First-principles data

gas-phase dissociative electron attachment e⁻ + GaCl2(dmp) → GaCl2 + dmp⁻, dmp: 3-dimethylaminopropyl / B2GP-PLYP-D3(BJ)//ωB97X-D3(BJ) (remark: not checked against measurements) / minimum energy thermochemically required for the reaction at 0 K 4.32 eV